1. N₂NbY [#62], (010) facet, 6.5 Å thick: LDA density of states within about 0.2 eV of the Fermi energy 0.490 states/eV per atom
2. Mo₂O₈W [#164], sheet, 2-layer slab: LDA cleavage energy 0.6 J/m²
3. Ge₂RhSiSr [#107], neutral germanium vacancy, 25-atom simulation cell: r2SCAN mean outward displacement of first-shell atoms from the defect site 0.102 Å, maximum atomic displacement in the host lattice 0.155 Å
4. BaO₆PbZr₂ [#8], hydrogen-on-oxygen substitution (site 4 of 4), substituted fraction x = 1/18: vdW-DF-cx (remark: doubtful: it includes the strain energy of another functional's geometry) substitutional energy 5.3 eV